Computed values

Task: estimate the rVV10 result for an isolated sheet of Hf2Se10TiZr2 in Cm (1-layer-thick film).
Answer: VBM depth below vacuum 5.59 eV

Task: estimate the r2SCAN+rVV10 result for Co5B2P in Fmmm.
Answer: net spin magnetization integrated over the cell 23.34 μ_B and maximum site-projected spin moment 1.332 μ_B

Task: estimate the BEEF-vdW result for a substitutional Al impurity at the Si site (site 1 of 4) in HfSi4TiW2 in Pm (1 of 16 replaced) (remark: doubtful: it includes the strain energy of another functional's geometry).
Answer: energy of substitution 0.58 eV

Q: What does r2SCAN+D3(BJ) give for a neutral Sr monovacancy (site 1 of 4) in O11Sr4Zr4 in P1 (supercell of 38 atoms)?
A: The net spin magnetization integrated over the cell is 2 μ_B and the maximum site-projected spin moment is 0.052 μ_B.

Q: What does GGA-PBEsol give for Al3GaInSb5 in Cm (remark: without LO-TO splitting)?
A: The top zone-centre optical mode is 313 cm-1.

Task: estimate the DFT-LDA result for a substitutional Zr impurity at the Hf site in GaHf2Mn3 in R-3m (1 of 8 replaced) (remark: doubtful: it includes the strain energy of another functional's geometry).
Answer: energy of substitution 0.09 eV

Q: What does PET-OMAD-S (machine-learned potential) give for Mo3Ru12V in Imm2?
A: The B0 is 292 GPa.

Task: estimate the GGA-PBEsol result for a thin (001)-oriented layer of Al4NiSc2Si2 (≈9-Å-thick layer with the outermost Sc substituted by Hf, indices in the ordered crystal's lattice basis).
Answer: work function 3.62 eV